Calculated properties

* Zn3Cd2S2Se3 (space group #160): DFT-HSE06 lattice constant a 4.071 Å, lattice constant c 50.28 Å, density 4.983 g/cm³, mean distance to the nearest neighbour 2.456 Å, shortest distance from Cd to its first shell of neighbours 2.524 Å, longest distance from Cd to its first shell of neighbours 2.640 Å
* Al3BAs4 (space group #160): DFT-PBEsol lattice constant a 3.860 Å, lattice constant c 38.35 Å, density 3.941 g/cm³, mean distance to the nearest neighbour 2.312 Å